Calculations on tetragonal rubidium palladium chloride Rb2PdCl4 [P4/mmm, #123] with PBE yield an energy of formation of -1.4 eV/atom. With PBE, we obtain for orthorhombic intermetallic Cu6GaBi [Pmm2, #25] an energy of formation of 0.1 eV/atom. Calculations on tetragonal barium zirconium tin carbide Ba3Zr3Sn2C2 [P-4m2, #115] with PBEsol yield an energy of formation of 0.0 eV/atom. Calculations on monoclinic iron nickel boride FeNiB2 [P21/c, #14] with MACE-MPA-0 (machine-learned potential) yield an energy of formation of -0.3 eV/atom. Calculations on Mg2TiSiO6 [R3] with r2SCAN yield an energy of formation of -3.1 eV/atom. With r2SCAN, we obtain for hexagonal ZrRuP (remark: doubtful: it includes the strain energy of another functional's geometry) an energy of formation of -1.2 eV/atom. Calculations on tetragonal ordered Ba0.5Sr0.5HfO3 [P4/mmm, #123] with PBE (remark: doubtful: it includes the strain energy of another functional's geometry) yield an energy of formation of -3.4 eV/atom. Calculations on orthorhombic lead bismuth tantalum oxide Pb2BiTaO6 [Pmm2, #25] with MACE-MPA-0 (machine-learned potential) (remark: doubtful: it includes the strain energy of another functional's geometry) yield an energy of formation of -1.9 eV/atom.